First-principles data

Within DD-r2SCANH, monoclinic C9H3Cl2NO2S in C2/c (under 3 GPa) is found to have a calculated electronic band gap of 4.79 eV. Within DFT-HSE06, cubic W3Au in Pm-3n (under uniaxial strain of -0.8% in the [111] direction) is found to have a calculated electronic band gap of 0.00 eV. Within DFT (LDA), tetragonal MnS in P42/mnm (keeping the CdS lattice) is found to have a calculated electronic band gap of 0.00 eV. Within DFT-r2SCAN, Cs2ScI5 in P4/mmm (+1.5% uniaxial strain along [001], other dimensions held) is found to have a calculated electronic band gap of 2.21 eV.